DFT results

## trigonal Ce₂N₂Se in P3̄m1, #164
HSE12s results
theoretical smallest direct gap: 2.087 eV

## AuCuIn in I4/mmm
r²SCAN results
density of states within about 0.2 eV of the Fermi level: 0.313 states/eV per atom

## (112̄0) hexagonal CaLaPd₄Ga₂ surface in P6̄m2, #187, 10.9 Å film
WC results
remark: doubtful
density of states within about 0.2 eV of the Fermi level: 0.561 states/eV per atom

## trigonal ZrTaC₂ in P3m1, #156, Hf dopant on a Ta site (site 2 of 3), 1 in 9
SG4 results
remark: doubtful: it includes the strain energy of another functional's geometry
substitution energy: -0.7 eV

## monoclinic Mo₃TeSSe₄ in Cm, #8
TPSS results
hole mass (harmonic mean over directions): 1.030 m_e

## orthorhombic ScOBr in Pmmn, #59, free-standing 2D crystal, 3 layers
DFT-LDA results
ionization energy: 7.4 eV

## Cr4Fe in C2/m, (100) surface, 11.5 Å film
MEAM (force field) results
surface energy: 2.4 J/m2

## hexagonal BaTiBi₃ in P6₃/mmc, #194, Ca dopant on a Ba site, 1 in 6
r²SCAN results
density of states within about 0.4 eV of the Fermi level: 0.591 states/eV per atom

## SrAg2RhF8 in P2/m, neutral Ag vacancy, 36-atom cell, from the pure elements
N12 results
remark: doubtful: it includes the strain energy of another functional's geometry
defect formation energy: 1.2 eV

## monoclinic Nb₃Co₄Ag in C2/m, #12
GGA-PBEsol results
lattice constant a: 7.398 Å
lattice constant b: 4.271 Å
lattice constant c: 7.367 Å
density: 9.423 g/cm³
mean distance to the nearest neighbour: 2.496 Å
mean distance from Nb to its 8 nearest neighbours: 2.591 Å

## monoclinic HfZrWTiTe₈ in C2, #5
DFT-LDA results
density of states within about 0.4 eV of the Fermi level: 0.571 states/eV per atom

## orthorhombic Ta₂AuAl in Immm, #71, Pt dopant on an Au site, 1 in 9
r2SCAN+D3(BJ)-ATM results
substitution energy: -1.1 eV

## monoclinic V₂TaNb₂C₅ in C2/m, #12
HSE results
theoretical band gap: 0.0 eV

## cubic MgZrPtAg in F4̄3m, #216, Ta dopant on a Zr site, 1 in 8
r2SCAN+SOC results
remark: doubtful: it includes the strain energy of another functional's geometry
substitution energy: 1.4 eV

## Ga₂TeS, free-standing 2D crystal
HSE results
theoretical widest gap near the Fermi level: 2.118 eV
theoretical gap between filled and empty levels: 2.118 eV

## tetragonal CaPd₂Ag₄ in I4/mmm, #139, neutral Ag-site vacancy, 28-atom cell, from the pure elements
HSE results
remark: doubtful: it includes the strain energy of another functional's geometry
defect formation energy: 0.4 eV